Compound  Functional  ΔS‡(298 K, 1 bar) relative to separated reactants on the singlet surface [J/(mol K)]  ΔZPVE from the separated reactants to the singlet TS [kJ mol⁻¹]
the gas-phase protolysis Al(CH3)2Cl + PH3 → Al(CH3)2(PH2) + HCl  ωB97X-D3(BJ)  -153.0  -2.3